First-principles data

olivine lithium iron phosphate, element: Fe
functional: r²SCAN+U+V (U and V by linear response)
largest atomic magnetic moment from r²SCAN+U+V: 3.49 μB